First-principles data

Calculations on CaTiO3 (Pna21) with r2SCAN, of the electrons alone, at long wavelengths yield a refractive index of 2.309 and a birefringence of 0.045. As measured, CaTiO3 (Pnma) has a refractive index of 2.4 (single crystal, at 589 nm). As measured, CaTiO3 (perovskite, Pnma) has a size of the birefringence of 0.017 (at 589 nm).